A neutral Zr vacancy (V_Zr) in tetragonal InZrY2O (#123) (calculated in a cell of 30 atoms) was studied in DFT-r2SCAN, where its density of electronic states g(E) within roughly 0.4 eV on either side of the Fermi level equals 0.634 states/eV per atom. A sheet of Bi3InSb2Te9 (Cm) (1 layer) was studied in r2SCAN+D3(BJ) (remark: doubtful), where its ionization energy equals 5.3 eV. As3Se4 (R-3m) was studied in rev-vdW-DF2, where its mean atomic volume equals 23 A^3/atom. rhombohedral ordered In0.75Al0.25Sb (#160) was studied in DFT-PBEsol (remark: doubtful: it includes the strain energy of another functional's geometry), where its formation enthalpy equals -0.1 eV/atom. Sn3PbSe2Te2 (Fmm2) was studied in r2SCAN+rVV10+SOC, where its formation enthalpy equals -0.4 eV/atom. Within r2SCAN+SOC, tetragonal Rh2ZrSc (#123) is found to have a density of electronic states g(E) within roughly 0.4 eV on either side of the Fermi level of 0.714 states/eV per atom. The (100) surface of WFe2Ni (I-4m2) (3.6 Å film) was studied in SOGGA, where its net magnetic moment μ equals 1.3 Bohr magnetons per atom. Within DFT-r2SCAN, W2S2TeSe (Imm2) (remark: doubtful: it includes the strain energy of another functional's geometry) is found to have an energy relative to the composition-weighted average of WSSe and WSTe in their P-6m2 forms of -3.305 meV atom⁻¹. A neutral Ir vacancy (12-fold site) in CrIr2 (P-62m) (27-atom cell, Cr-rich) was studied in DFT-HSE06 (remark: doubtful: it includes the strain energy of another functional's geometry), where its formation energy equals 2.7 eV. Ag substituting for Ir (14-fold site) in Sc2Ir5P2 (P4/mmm) (1 in 20) was studied in DFT-r2SCAN, where its density of electronic states g(E) within roughly 0.4 eV on either side of the Fermi level equals 0.295 states/eV per atom. A F atom occupying an O lattice site (F_O) in tetragonal Rb2Cs2OBr2 (#139) (1 of 5 replaced) was studied in SevenNet-0 (machine-learned potential), where its substitutional energy equals -3.2 eV. Within DFT-HSE06, rhombohedral AgPd2La3 (#167) is found to have a density of electronic states g(E) within roughly 0.4 eV on either side of the Fermi level of 0.744 states/eV per atom. Within r2SCAN+SOC, a P atom occupying an O lattice site (P_O) (4-fold site) in rhombohedral BaO2F (#160) (1 of 16 replaced) is found to have a density of electronic states g(E) within roughly 0.4 eV on either side of the Fermi level of 0.753 states/eV per atom. Within DFT-PBEsol, orthorhombic V2PbBa3O8 (#38) is found to have a formation enthalpy of -2.5 eV/atom. Within DFT (LDA), orthorhombic Co4IrRu(010) surface (#38) (thickness t = 3.9 Å) is found to have a density of electronic states g(E) within roughly 0.2 eV on either side of the Fermi level of 1.482 states/eV per atom, a degree of spin polarisation around EF of -31.00 % and a largest on-site spin moment of 1.756 Bohr magnetons. Within rVV10, monoclinic InLaO3(010) surface (#11) (thickness t = 8.2 Å) is found to have an ionization energy of 5.4 eV. The neutral H interstitial (H_i) in trigonal Ti2ZrN3 (#164) (calculated in a cell of 48 atoms) was studied in DFT-r2SCAN, where its density of electronic states g(E) within roughly 0.4 eV on either side of the Fermi level equals 0.377 states/eV per atom. Within PET-OMat-S (machine-learned potential), the (11-20) surface of InAl2NAs2 (P3m1) (3.9 Å film) is found to have a surface energy σ of 0.5 J/m². orthorhombic Na2CsH3(100) surface (#71) (thickness t = 8.2 Å) was studied in DFT-HSE06, where its calculated minimum direct band gap equals 3.770 eV. Within vdW-DF-cx, S substituting for O (site 1 of 4) in MgW2O6 (Pmn21) (1 in 24) is found to have a density of electronic states g(E) within roughly 0.4 eV on either side of the Fermi level of 0.328 states/eV per atom. Within DFT-r2SCAN, the neutral Bi self-interstitial (Bi_i) in tetragonal BiCa2As (#123) (calculated in a cell of 32 atoms) is found to have a maximum displacement of a host atom from its unrelaxed position of 0.605 angstrom. Within DFT-r2SCAN, a neutral In vacancy (site 8 of 8) in a sheet of In4Se3S (32-atom cell) (remark: doubtful) is found to have a CBM depth below vacuum of 5.9 eV. A neutral Cu interstitial in Mg2Zn3S4Te (Cm) (30-atom cell, from the pure elements) was studied in N12 (remark: doubtful: it includes the strain energy of another functional's geometry), where its formation energy equals 1.5 eV. Neutral antisite W on the Hf sublattice (W_Hf) in trigonal WHfC (#157) (27-atom supercell, referenced to the pure elements) was studied in MACE-MPA-0 (machine-learned potential), where its formation energy equals 1.0 eV. Neutral antisite Mg on the Sc sublattice (Mg_Sc) (site 1 of 2) in rhombohedral Sc2MgGeO6 (#146) (calculated in a cell of 40 atoms) was studied in DFT-r2SCAN, where its average outward relaxation of the first-neighbor shell around the defect equals 0.001 angstrom and its maximum displacement of a host atom from its unrelaxed position equals 0.038 angstrom. An Al atom occupying a Mg lattice site (Al_Mg) in tetragonal Pt2Mg (#141) (1 of 8 replaced) was studied in DFT-PBEsol, where its density of electronic states g(E) within roughly 0.4 eV on either side of the Fermi level equals 0.442 states/eV per atom. Within rVV10, triclinic Bi2BaF12 (#2) (remark: doubtful) is found to have a hole conductivity effective mass (directional harmonic mean) of 9.089 m0. A Te atom occupying a Se lattice site (Te_Se) in rhombohedral Y8SiSe3S4 (#166) (1 of 6 replaced) was studied in PET-MAD-S 1.6 (machine-learned potential), where its substitutional energy equals 1.2 eV. A neutral P-on-Bi antisite in Y3PBi2 (P-3m1) (24-atom cell, from the pure elements) was studied in DFT-PBEsol, where its formation energy equals -1.0 eV. Within r2SCAN+SOC, a Li atom occupying a Mg lattice site (Li_Mg) in hexagonal In3CuIr2Mg3 (#189) (1 of 9 replaced) is found to have a density of electronic states g(E) within roughly 0.4 eV on either side of the Fermi level of 0.396 states/eV per atom. Sb substituting for S (site 1 of 3) in Ba2HgS3 (Pnma) (1 in 24) was studied in RS-DDH, where its calculated maximum bandgap in the neighbourhood of the Fermi energy equals 1.316 eV, its calculated electronic gap between occupied and empty levels equals 1.316 eV, its net spin magnetization integrated over the cell equals 1 Bohr magnetons and its largest on-site spin moment equals 0.368 Bohr magnetons. A Mg atom occupying a Ti lattice site (Mg_Ti) (14-fold site) in tetragonal RuTi3 (#123) (1 of 24 replaced) was studied in DFT-r2SCAN, where its lattice parameter a equals 3.079 angstrom, its c-axis length equals 6.702 angstrom, its average of the 14 shortest interatomic distances from the doping site equals 3.051 angstrom and its per-atom volume change ΔV/V0 equals 0.733 %.